Computed values

## In4NPAs2 (P3m1), +3% isotropic strain within the (10-10) plane
r2SCAN results
atomic volume: 25.2 A^3/atom